When Ge4S3SeTe4 (P3m1, trigonal) is calculated with r²SCAN+rVV10, the lowest optical phonon at the zone centre (negative if imaginary) is -30.38 cm⁻¹. When Be2Si2P3Bi (C2, monoclinic) is calculated with PBEsol, the lowest optical phonon at the zone centre (negative if imaginary) is 108.4 cm⁻¹. When Sc3ZnS (Pm-3m, cubic) is calculated with PBEsol, the lowest optical phonon at the zone centre (negative if imaginary) is 51.38 cm⁻¹. We ran B3LYP on NaGaAs (C2/m, monoclinic) (biaxially strained by -3% in the (001) plane) and found that its lowest optical phonon at the zone centre (negative if imaginary) is 81.28 cm⁻¹. When Fr2NaInF6 (Fm-3m, cubic) is calculated with HSE06, the lowest optical phonon at the zone centre (negative if imaginary) is 56.65 cm⁻¹. We ran PET-OMat-S (machine-learned potential) on ScAlO3 (R3c) and found that its lowest optical phonon at the zone centre (negative if imaginary) is 228.8 cm⁻¹, its mean lattice thermal conductivity at 300 K is 11.54 W/(m K), its lattice thermal conductivity across the c axis at 300 K is 11.62 W/(m K), its lattice thermal conductivity along the c axis at 300 K is 11.37 W/(m K) and its mean lattice thermal conductivity at 300 K with a single isotope of each element is 11.54 W/(m K). When LaFBr2 (P63/mmc, hexagonal) is calculated with PET-MAD-S 1.6+D3(BJ) (machine-learned potential), the lowest optical phonon at the zone centre (negative if imaginary) is 19.32 cm⁻¹. When In2Ga3As2Sb3 (R3m) (+1% biaxial strain in the (10-10) plane, other dimensions held) is calculated with PET-OMAD-S (machine-learned potential), the lowest optical phonon at the zone centre (negative if imaginary) is 28.71 cm⁻¹. When Ca2CuN2 (I4/mmm, tetragonal) is calculated with PET-MAD-S 1.6 (machine-learned potential), the lowest optical phonon at the zone centre (negative if imaginary) is 170.6 cm⁻¹. We ran PBEsol on Ga2AlP2As (P-3m1) (at 1.5 GPa) and found that its lowest optical phonon at the zone centre (negative if imaginary) is 75.16 cm⁻¹. When ordered MgSb1.5As0.5 (C2, monoclinic) is calculated with PBEsol, the lowest optical phonon at the zone centre (negative if imaginary) is 52.63 cm⁻¹. When Ga4S4TeSe (Imm2) is calculated with r2SCAN, the lowest optical phonon at the zone centre (negative if imaginary) is 54.10 cm⁻¹, the mean electronic relative permittivity is 5.387 and the long-wavelength refractive index (mean over directions) is 2.321. When ZrTiCo2Cu2In2 (P-4m2, tetragonal) (biaxially strained by +0.8% in the (110) plane) is calculated with PBEsol, the lowest optical phonon at the zone centre (negative if imaginary) is 61.26 cm⁻¹. When CsBaN3O6 (R3, rhombohedral) is calculated with MACE-MPA-0 (machine-learned potential), the lowest optical phonon at the zone centre (negative if imaginary) is 50.89 cm⁻¹. When La2AuGe (Fm-3m, cubic) is calculated with HISS+SOC, the lowest optical phonon at the zone centre (negative if imaginary) is 39.41 cm⁻¹. We ran PBEsol on Sc4Ga3N7 (R3m, rhombohedral) and found that its lowest optical phonon at the zone centre (negative if imaginary) is 73.86 cm⁻¹. When Nb5In3 (Cmmm, orthorhombic) is calculated with HSE06, the lowest optical phonon at the zone centre (negative if imaginary) is 111.1 cm⁻¹. When FePtCu2 (P4mm, tetragonal) (fixed FeNiCu2 cell) is calculated with PET-OMat-S (machine-learned potential), the lowest optical phonon at the zone centre (negative if imaginary) is 119.4 cm⁻¹. We ran PBEsol on CuGaGe2O6 (R3, rhombohedral) (fixed CuGaSn2O6 cell) and found that its lowest optical phonon at the zone centre (negative if imaginary) is 86.31 cm⁻¹. When YPdMgGe2 (I-4m2, tetragonal) is calculated with MACE-MPA-0 (machine-learned potential), the lowest optical phonon at the zone centre (negative if imaginary) is 68.38 cm⁻¹. When MoAs2 (molybdenum diarsenide) (C2/m, monoclinic) (+4.5% [001] uniaxial strain) is calculated with LDA, the lowest optical phonon at the zone centre (negative if imaginary) is 129.4 cm⁻¹. When InTaF6 (R-3m, rhombohedral) is calculated with r2SCAN, the lowest optical phonon at the zone centre (negative if imaginary) is -45.74 cm⁻¹, the mean electronic relative permittivity is 2.626, the long-wavelength refractive index (mean over directions) is 1.620 and the birefringence (extraordinary less ordinary index) is 0.031. We ran SevenNet-l3i5 (machine-learned potential) on Li2Cd2PAs (R3m) and found that its lowest optical phonon at the zone centre (negative if imaginary) is 50.57 cm⁻¹. We ran PET-OMAD-S (machine-learned potential) on BaLi2Se2 (I4/mmm, tetragonal) and found that its lowest optical phonon at the zone centre (negative if imaginary) is 68.68 cm⁻¹.